Calculated properties

With r2SCAN meta-GGA, we obtain for Ti4Cr2Ge5 (Ibam) a modulus of elasticity in shear of 93 GPa and an E of 221 GPa.

With r2SCAN meta-GGA, we obtain for a Cl interstitial (Cl_i) in Sc3ZrN3 (I-43m) a Cl-induced change in net cell magnetic moment (one atom added) of 0.00 Bohr magnetons.

With r2SCAN meta-GGA, we obtain for ZrTi2Ni9 (R-3m) a mean atomic volume of 11.9 Å^3/atom.

Calculations on BeZnGe2As4 (I-4) with r2SCAN meta-GGA yield a density ρ of 5.10 g/cm³, a formation energy with respect to competing phases of 9 meV atom⁻¹ and a cohesive energy per atom of 3.29 eV atom⁻¹.

With the study of a defect (r²SCAN, against HSE06's band edges), we obtain for Ti-site Ru (Ru_Ti) in La2Ti2O7 (P21) a defect formation energy E_f (E_F at midgap, most favorable chemical potentials) of -0.09 eV.

With r²SCAN+rVV10, we obtain for Ti4CuN2 (Cmcm) a bulk modulus of 209 GPa.

Calculations on Ta5Mo2 (C2/m) with r2SCAN meta-GGA yield a total magnetic moment per atom of 0.00 Bohr magnetons per atom.

Calculations on ZrPdSn (Pnma) with r2SCAN meta-GGA yield a bulk modulus of 131 GPa.

With r²SCAN+U, we obtain for Ca2VO4 (I4/mmm) a modulus of elasticity in shear of 81 GPa and an E of 207 GPa.

With r2SCAN meta-GGA, we obtain for the (1 1 0) facet of Ca2PdAg (P4/mmm) a γ_surf of 0.70 J m⁻².

With HSE06 hybrid DFT, we obtain for Hg2GeSiP4 (I-4) a calculated VBM–CBM gap of 1.43 eV.

With r2SCAN meta-GGA, we obtain for NbIrZn (Pnma) an enthalpy of formation of -0.39 eV atom⁻¹.

Calculations on CdGaSbTe (R3m) with HSE06 with spin-orbit coupling where it matters, averaged at 300 K, over all directions yield an average hole effective mass (HSE06) of 0.23 m0.

With r2SCAN meta-GGA, we obtain for Ge5Te6 (C2/m) a mean atomic volume of 27.5 Å^3/atom.

With RPBE, we obtain for the (10-10) facet of PdAuSn2 (P-3m1) a γ_surf of 0.54 J m⁻².

Calculations on Ba5Sb2O2 (C2/m) with r2SCAN meta-GGA yield an enthalpy of formation of -1.92 eV atom⁻¹.